Formula	Symmetry	Case	Theory	Remark	Result	experimental value
hexagonal Sn3RuY3Ge2	P-62m, hexagonal	+1.5% uniaxial strain along [1-100], other dimensions held	SG4	-	theoretical band-gap energy 0.00 eV	-
rhombohedral VS2H	R3m, rhombohedral	+1% uniaxial strain along [1-100]	rVV10	-	V/N 13.7 Å3/atom	-
1T-vanadium diselenide	-	at 0.5 GPa	LDA	-	density of states N(E) averaged over approximately EF ± 0.2 eV 0.785 states/eV per atom; Fermi-surface average of vF 2.803 10⁵ m/s; spin polarisation in the vicinity of the Fermi level -0.07 %; max. atomic spin moment ms 0.406 Bohr magnetons	-
monoclinic C3H3BrN2O3	P2_1/m, monoclinic	-	LDA	-	conduction-band effective mass 5.11 mₑ	-
monoclinic GaCl2 (gallium dichloride)	Cm, monoclinic	-	rev-vdW-DF2	doubtful: it relaxed to a cell whose proportions differ from the given one's by over 8%	compression modulus 15 GPa	-
IrC6N6H3	P-31m	-	PET-OMat-S (machine-learned potential)	-	frequency of the lowest Γ-point optical mode (negative values denote imaginary frequencies) -759.9 cm-1	-
monoclinic K3Cs3H4F2	C2, monoclinic	-	HSE12s	-	theoretical band-gap energy 4.02 eV	-
orthorhombic PdVSi	Pnma, orthorhombic	-	PBEsol	-	net magnetization 0.17 Bohr magnetons per atom	-
orthorhombic Ni7CoB4	Amm2, orthorhombic	-	v2-sregTM	-	density of states N(E) averaged over approximately EF ± 0.4 eV 0.669 states/eV per atom; spin polarisation in the vicinity of the Fermi level -9.04 %; max. atomic spin moment ms 0.888 Bohr magnetons	-
hexagonal Ta5BSn3	P6_3/mcm, hexagonal	-	PBEsol	-	theoretical band-gap energy 0.00 eV	-
C10H12N2	P21/c	-	r²SCAN+D3(BJ)	-	lattice constant a 5.013 Å; b-axis lattice constant 7.277 Å; lattice parameter c 11.17 Å; crystallographic density Dx 1.314 g/cm³; mean distance to the closest neighbouring atom 1.095 Å; conventional unit cell angle β 96.78 deg	-
stibnite (antimony trisulfide)	-	+1.5% uniaxial strain along [001], other dimensions held	HSE06+D3(BJ)	-	theoretical lowest direct bandgap 1.994 eV	unstrained Sb2S3 (Pnma): smallest direct gap = 1.72 eV (single crystal, direct, optical absorption)
FePdNi4	C2/m	-	EAM (force field)	without LO-TO splitting	highest-frequency Γ mode without LO–TO splitting 288 cm-1	-
trigonal GaAl6ScN8	P3m1, trigonal	-	WC	doubtful: it includes the strain energy of another functional's geometry	formation energy -1.55 eV/atom	-
orthorhombic Sn2AuMg	Cmcm, orthorhombic	-	PET-OMat-S (machine-learned potential)	-	formation energy -0.18 eV/atom	-
triclinic Al2InSc2N5	P-1, triclinic	-	SOGGA11-X	-	theoretical band-gap energy 4.95 eV	-
cubic NbBaS3	Pm-3m, cubic	+1.5% biaxial strain in the (001) plane, other dimensions held	r2SCAN	-	density of states N(E) averaged over approximately EF ± 0.2 eV 0.292 states/eV per atom; strain energy Es 6.459 meV/atom; average in-plane normal stress (+ tensile, − compressive) 2.883 GPa	-
tetragonal CuSiP2	I-42d, tetragonal	-3.6% uniaxial strain along [100]	PET-OMAD-S (machine-learned potential)	-	strain energy Es 1.089 meV/atom; uniaxial stress (tension positive) -0.663 GPa	-
orthorhombic Ag5Co	Cmmm, orthorhombic	-	LDA	not the ground state	theoretical band-gap energy 0.00 eV	-
cubic AlPtCoMn	F-43m, cubic	-0.5% biaxial strain in the (110) plane	TPSS	-	density of states N(E) averaged over approximately EF ± 0.2 eV 0.206 states/eV per atom; Fermi-surface average of vF 7.762 10⁵ m/s; spin polarisation in the vicinity of the Fermi level 94.46 %; max. atomic spin moment ms 3.447 Bohr magnetons	-
triclinic C8H12S4	P-1, triclinic	-	rVV10	doubtful	conduction-band effective mass 2.48 mₑ	-
orthorhombic Zn2SnCdO4	Pmm2, orthorhombic	-	MACE-MPA-0 (machine-learned potential)	doubtful: it relaxed to a cell whose proportions differ from the given one's by over 8%; without LO-TO splitting	highest-frequency Γ mode without LO–TO splitting 585 cm-1	-
tetragonal In2WOF5	I4mm, tetragonal	-	r²SCAN+rVV10	-	density of states N(E) averaged over approximately EF ± 0.2 eV 0.607 states/eV per atom	-
wolframite-type scandium tantalate	-	+2.4% uniaxial strain along [010], other dimensions held	TM	-	theoretical lowest direct bandgap 4.185 eV	-